| Compound | Case | Theory | Remark | Result |
|---|---|---|---|---|
| monoclinic (P21/c) Hf0.5Zr0.5O2 with Si on 6.25% of the cation sites | clamped to the polar phase's (001) plane at -3% biaxial strain, in its own lowest orientation, one quasi-random Hf15Zr15Si2O64 cell | r²SCAN+rVV10 | not checked against measurements; the monoclinic phase is strongly distorted | εr^S (static, mean) 20.3; out-of-plane static permittivity at fixed strain, long axis along the film normal and twofold axis in plane 17.8; tr(ε∞)/3 4.65; smallest principal value of εr^S (static) 16.2; intermediate principal static dielectric constant (strain-clamped) 18.9; largest principal static relative permittivity ε^S 25.9 |
| magnesium-doped Hf0.5Zr0.5O2 in the polar Pca2_1 phase, Mg on 3.12% of cation sites with compensating V_O on 1.56% of O sites | stress-free, one quasi-random Zr16Hf15MgO63 cell | PBEsol | - | εr^S (static, mean) 24.2; static dielectric constant for E ∥ a (long axis), clamped cell 21.0; static relative permittivity εr along the b axis at constant strain 26.1; static k value along the polar c axis at fixed strain 25.4 |
| P42/nmc-phase HfO2 (tetragonal) | clamped to the polar phase's (001) plane at 0% biaxial strain, in its own lowest orientation | r²SCAN+rVV10 | this method missed its lab check; functionals disagree widely | εr^S (static, mean) 88.1; static ε^S33 in the film frame, with the fourfold axis in the film plane 127.6; smallest principal value of εr^S (static) 16.6; intermediate principal static dielectric constant (strain-clamped) 120.1; largest principal static relative permittivity ε^S 127.6 |
| Ge-substituted perovskite SrTiO3 (1 Ge on Ti sites per 4 formula units) | stress-free, space group P4/m, pseudocubic axes a ≤ b ≤ c, single domain at 0 K and fixed strain | PBEsol | the same calculation in r2SCAN+rVV10 missed its lab check; omits the quantum motion that keeps real SrTiO3 non-polar | directionally averaged static relative permittivity εr 215; static relative permittivity along the a axis 257; static permittivity εb 257; c-axis static κ 130 |
| Sr3Ti2O7 in the Ruddlesden-Popper structure with lanthanum on strontium sites and aluminum on titanium sites (1 La and 1 Al in 2 formula units) | lowest arrangement found, stress-free, space group Amm2, the ideal Ruddlesden-Popper cell's axes a ≤ b, single domain at 0 K and fixed strain | r²SCAN+rVV10 with PBEsol's Born charges and ε∞ | this method missed its lab check; functionals disagree on whether it's polar | directionally averaged static relative permittivity εr 48.2; static relative permittivity along the a axis 57.7; static permittivity εb 57.7; c-axis static κ 29.3 |
| tetragonal (P42/nmc) Hf0.5Zr0.5O2 with Ba on 3.12% of the cation sites and compensating vacancies on 1.56% of the O sites | clamped to the polar phase's (111) plane at +1% biaxial strain, in its own lowest orientation, one quasi-random Zr16Hf15BaO63 cell | LDA | the same calculation in r2SCAN+rVV10 missed its lab check; the tetragonal cell is distorted, and is tetragonal only on average | εr^S (static, mean) 33.1; zero-frequency out-of-plane permittivity, strain-clamped, with the fourfold axis roughly 55° from the film normal 31.7; smallest principal value of εr^S (static) 28.1; intermediate principal static dielectric constant (strain-clamped) 31.0; largest principal static relative permittivity ε^S 40.2 |
| monoclinic ZrO2 (P21/c) missing 3.12% of its O atoms, with the resulting vacancies uncompensated | clamped to the polar phase's (001) plane at -2% biaxial strain, in its own lowest orientation, Zr32O62 cell | r²SCAN+rVV10 | not checked against measurements | εr^S (static, mean) 19.3; out-of-plane static permittivity at fixed strain, long axis along the film normal and twofold axis in plane 16.2; tr(ε∞)/3 5.51; smallest principal value of εr^S (static) 16.0; intermediate principal static dielectric constant (strain-clamped) 20.3; largest principal static relative permittivity ε^S 21.4 |
| polar orthorhombic (Pca21) Hf0.5Zr0.5O2 | (001) film at 0% biaxial strain, one quasi-random Hf16Zr16O64 cell | r²SCAN | not checked against measurements | εr^S (static, mean) 23.6; clamped out-of-plane dielectric constant of the film (static) 24.6; tr(ε∞)/3 4.88; static dielectric constant for E ∥ a (long axis), clamped cell 20.5; static relative permittivity εr along the b axis at constant strain 25.8; static k value along the polar c axis at fixed strain 24.6 |